amorphous InGaZnO4 (cooled at 270 K/ps), O atom (bonded to 2 In and 1 Ga; 3.77 Å from the defect) at interstitial H (charge -1; as H on metal; nearest metals Zn at 1.6 Å, In at 1.8 Å, Ga at 2.5 Å, Zn at 3.0 Å and In at 3.2 Å); r2SCAN meta-GGA (remark: such values missed their lab check; a learned potential made the glass; usually not the lowest form at this charge); quadrupole coupling C_Q of ¹⁷O 4.43 MHz; field-gradient asymmetry η 0.69